Calculated properties

| compound | symmetry | system | method | remark | result |
|---|---|---|---|---|---|
| β-Ga2O3 | C2/m | Be on Ga's site next to a vacancy of O, on the Ga site with 6 O neighbours at a mean 2.00 Å and the O site with 3 Ga neighbours at a mean 1.87 Å, net spin 1 μB at charge 0 and 0 μB at charge -1, in a metastable form at charge 0 | DFT-r2SCAN | one charge is never the lowest (negative U); the host also self-traps holes; from an extrapolated curve; such barriers missed their lab check, and real ones can be far lower | hole capture barrier E<sub>b</sub> (classical, CCD, initial charge state q = -1) 0.06 eV |
| monoclinic ZrO2 | P21/c | Mg on Zr's site, net spin 0 μB at charge 0 and 1 μB at charge -1 | DD-r²SCAN | one charge is never the lowest (negative U); one vibration describes it poorly; the carrier changes its orbital on the way; from an extrapolated curve; such barriers missed their lab check, and real ones can be far lower | electron capture barrier E<sub>b</sub> (classical, CCD, initial charge state q = 0) 0.00 eV; Marcus barrier for electron capture in charge state 0 0.03 eV |
| ferroelectric orthorhombic HfO<sub>2</sub> | - | La substituting for Hf, spin magnetic moments of 1 and 0 μB in charge states 0 and -1, respectively | HISS | the same atoms are lower as another defect; such barriers missed their lab check, and real ones can be far lower | hole capture barrier E<sub>b</sub> (classical, CCD, initial charge state q = -1) 0.00 eV; non-radiative hole-capture barrier by Marcus theory, starting from charge state -1 0.02 eV |
| diamond cubic Si | - | pair made of the N interstitial and a substitutional As atom, spin magnetic moments of 0 and 1 μB in charge states +2 and +1, respectively | DD-r²SCAN | one charge is never the lowest (negative U); the pair isn't bound at some charges; such barriers missed their lab check, and real ones can be far lower | hole capture barrier E<sub>b</sub> (classical, CCD, initial charge state q = +1) 0.00 eV; non-radiative hole-capture barrier by Marcus theory, starting from charge state +1 0.00 eV |